one Mg dopant at a first-layer Ir lattice site of the Ir(111) slab | rev-vdW-DF2 | signed vertical distance of Mg above the clean slab's top atoms 0.53 Å | off-site displacement of Mg 0.53 Å | shortest d(Mg–Ir) 2.82 Å | q_Bader(Mg) 1.50 e | maximum host-atom displacement 0.04 Å
Mg_Pt defect 2.3 Å below the Pt(111) surface | rev-vdW-DF2 | signed vertical distance of Mg above the clean slab's top atoms -2.22 Å | off-site displacement of Mg 0.08 Å | shortest d(Mg–Pt) 2.74 Å | q_Bader(Mg) 1.58 e | maximum host-atom displacement 0.07 Å
Mg in place of one Pd atom in the top plane of the Pd(100) surface | rev-vdW-DF2 | signed vertical distance of Mg above the clean slab's top atoms 0.10 Å | off-site displacement of Mg 0.10 Å | shortest d(Mg–Pd) 2.77 Å | q_Bader(Mg) 1.44 e | maximum host-atom displacement 0.05 Å
Mg in place of one Ta atom 3.3 Å below the Si-terminated TaSi2(10-12) surface | rev-vdW-DF2 | signed vertical distance of Mg above the clean slab's top atoms -3.28 Å | off-site displacement of Mg 0.03 Å | shortest d(Mg–Si) 2.62 Å | shortest d(Mg–Ta) 3.19 Å | q_Bader(Mg) 1.54 e | maximum host-atom displacement 0.11 Å
Mg in place of one Al atom 2.3 Å below the Al-terminated θ-CuAl2(001) surface | rev-vdW-DF2 | signed vertical distance of Mg above the clean slab's top atoms -2.30 Å | off-site displacement of Mg 0.03 Å | shortest d(Mg–Cu) 2.61 Å | shortest d(Mg–Al) 2.78 Å | q_Bader(Mg) 1.47 e | maximum host-atom displacement 0.12 Å